According to LC-ωPBE, a substitutional Bi impurity at the Mg site (BiMg) (site 2 of 2) in MgTiSiO5 (space group P1) (1 in 4) has a computed energy of the lowest unoccupied state relative to the highest occupied state of 6.328 eV, a net spin magnetization integrated over the cell of 1 Bohr magnetons and a maximum local spin moment of 0.880 Bohr magnetons.
At the PBEsol level, the Nb5Ru6Pd(010) surface (space group Immm) (10.1 Å film) shows a workfunction of 4.26 eV.
At the r2SCAN level, AgInTe2 (space group Pna21) shows a computed VBM–CBM gap of 0.62 eV. Measurements on AgInTe2 (chalcopyrite, I-42d) find a band gap of 0.96 eV.
According to r2SCAN, a thin (110)-oriented layer of BaVS3 (about 11 Å thick, with Se for the outermost S) has a density of electronic states g(E) within roughly 0.2 eV on either side of the Fermi level of 0.295 states/eV per atom, a spin polarization around the Fermi energy of 3.69 % and a maximum local spin moment of 1.088 Bohr magnetons.
At the r2SCAN level, the LaRhGe(010) surface (space group C2/m) (8.8 Å film) shows a workfunction of 3.60 eV.
According to BEEF-vdW, a substitutional In impurity at the Mg site (InMg) in MgAg6Bi (space group P-6m2) (1 in 6) has a density of electronic states g(E) within roughly 0.4 eV on either side of the Fermi level of 0.323 states/eV per atom.
According to r2SCAN+rVV10, Co substituting for Cu in PdCuAl2 (space group P4/mmm) (1 in 8) has a density of electronic states g(E) within roughly 0.4 eV on either side of the Fermi level of 0.249 states/eV per atom.
At the rev-vdW-DF2 level, an isolated sheet of gamma-PdCl2 (4 layers) shows an E_vac − E_VBM of 6.41 eV.
At the r2SCAN level, a substitutional Cd impurity at the Hg site (CdHg) (site 2 of 2) in MgHg2Zn3Te6 (space group P3m1) (1 in 8) shows a length of lattice vector a of 4.458 angstrom, a cell parameter along the c axis of 22.10 angstrom, an average of the 4 shortest interatomic distances from the doping site of 2.801 angstrom and an atomic volume change ΔΩ/Ω0 of -0.010 %.
At the r2SCAN level, a substitutional Au impurity at the Zn site (AuZn) (site 5 of 5) in CdZn5Se4Te2 (space group Cm) (1 in 15) shows a computed largest gap near EF of 0.983 eV and a computed energy of the lowest unoccupied state relative to the highest occupied state of 0.000 eV.
According to HSE06, InGaAl2N4 (space group C2/m) has a computed direct gap Eg,dir of 3.492 eV.
At the PBEsol level, a substitutional Pb impurity at the In site (PbIn) in Ti5In2N3 (space group R-3m) (1 in 8) shows a density of electronic states g(E) within roughly 0.4 eV on either side of the Fermi level of 0.533 states/eV per atom.
According to MACE-MPA-0 (machine-learned potential), Y8CuAu5Zn2 (space group I4/mmm) has a G_VRH of 33.25 GPa, a polycrystalline Young's modulus (Hill) of 86.72 GPa, a max. Γ phonon freq. (computed cell) of 144.4 1/cm, an enthalpy of mixing ΔH_mix from the P4/mmm end members Y4Au3Zn and Y4Cu3Zn of 0.881 meV/atom, a Poisson's ratio from the Hill-averaged bulk and shear moduli of 0.304 and a polycrystalline longitudinal sound velocity of 3.734 km/s.
At the HSE12s level, a (100) film of CaRuCuSi2 (about 8 Å thick, with Mg for the outermost Ca) shows a workfunction of 4.47 eV.
According to PBEsol, the C14 YRu2(10-10) surface (9.0 Å film) has a density of electronic states g(E) within roughly 0.2 eV on either side of the Fermi level of 1.324 states/eV per atom.
At the LDA level, Hf substituting for Cu in chalcopyrite CuBSe2 (space group I-42d) (1 in 8) shows a computed largest gap near EF of 1.224 eV and a computed energy of the lowest unoccupied state relative to the highest occupied state of 0.000 eV.
At the r2SCAN level, Mg4SnTe2Se3 (space group Cm) shows a computed VBM–CBM gap of 1.99 eV.
According to r2SCAN, a substitutional Cd impurity at the Ge site (CdGe) in Ge2N2O (space group Cm) (1 in 12) has a net spin magnetization integrated over the cell of 2 Bohr magnetons and a maximum local spin moment of 0.657 Bohr magnetons.
According to HSE06, the SrAuZn2Sn(100) surface (space group I4mm) (4.4 Å film) has a density of electronic states g(E) within roughly 0.2 eV on either side of the Fermi level of 0.266 states/eV per atom.
According to HSE06, a thin (0001)-oriented layer of Co3Pd (about 8 Å thick, with W for the outermost Pd) has a density of electronic states g(E) within roughly 0.2 eV on either side of the Fermi level of 0.297 states/eV per atom, a spin polarization around the Fermi energy of -10.10 % and a maximum local spin moment of 2.083 Bohr magnetons.
According to sX-LDA, a thin (101)-oriented layer of BaCaAsF (about 8 Å thick (on the ordered crystal's own axes), with Cd for the outermost Ca) has an electron affinity of 2.94 eV.
According to r2SCAN, a neutral Ti vacancy (site 3 of 3) in W3Ti5Si8 (space group Pmm2) (32-atom cell) has an average outward movement of the atoms coordinating the defect site of -0.081 angstrom and a maximum host-atom displacement of 0.184 angstrom.
At the r2SCAN+rVV10 level, a substitutional Cl impurity at the S site (ClS) in ordered GaSe0.5S0.5 (space group R-3m) (1 in 8) (remark: doubtful: the moment doesn't fit the electron count, so bands are partly filled on this k-mesh) shows a net spin magnetization integrated over the cell of 0.778 Bohr magnetons and a maximum local spin moment of 0.050 Bohr magnetons.
At the r2SCAN+SOC level, a substitutional Zn impurity at the Al site (ZnAl) in Zr2AgAl (space group P4/mmm) (1 in 8) (remark: doubtful: it includes the strain energy of another functional's geometry) shows a substitution energy E_sub of 0.53 eV.
According to r2SCAN, a neutral vacant Sr site (VSr) in Sr2CaAg2Al7 (space group C2/m) (36-atom cell, from the pure elements) has a formation energy E_f of 2.10 eV.
At the r2SCAN+D3(BJ) level, a substitutional Al impurity at the Se site (AlSe) (site 2 of 2) in gamma-InSe (1 in 14) shows a length of lattice vector a of 4.039 angstrom, a cell parameter along the c axis of 24.38 angstrom, an average of the 3 shortest interatomic distances from the doping site of 2.830 angstrom and an atomic volume change ΔΩ/Ω0 of -3.176 %.
According to r2SCAN, Fe12GaSn (space group P2/m) has a density of 8.206 g/cm3, a ⟨dNN⟩ of 2.429 angstrom, a length of lattice vector a of 6.346 angstrom, a unit-cell parameter b of 4.121 angstrom, a cell parameter along the c axis of 7.160 angstrom and a lattice parameter β (conventional cell) of 111.9 deg.
At the HSE06 level, a neutral vacant Ag site (VAg) in ScPdAuAg (space group I-4m2) (32-atom cell, from the pure elements) (remark: doubtful: it includes the strain energy of another functional's geometry) shows a formation energy E_f of 0.96 eV.
At the r2SCAN+SOC level, the HfTi2C2(11-20) surface (space group R-3m) (6.3 Å film) (remark: doubtful: it includes the strain energy of another functional's geometry) shows a γ_surf of 2.96 J/m2.
According to HSE06, the TiV2WN2(100) surface (space group Imm2) (3.9 Å film) has a density of electronic states g(E) within roughly 0.2 eV on either side of the Fermi level of 0.329 states/eV per atom.
According to LDA, neutral interstitial P (P_i) in K3NaP2O6F2 (space group P-3m1) (42-atom cell) has a computed largest gap near EF of 2.006 eV and a computed energy of the lowest unoccupied state relative to the highest occupied state of 0.533 eV.
According to PBEsol, a substitutional Be impurity at the B site (BeB) in CdB2GeO6 (space group R-3) (1 in 8) has a net spin magnetization integrated over the cell of 0.998 Bohr magnetons and a maximum local spin moment of 0.135 Bohr magnetons.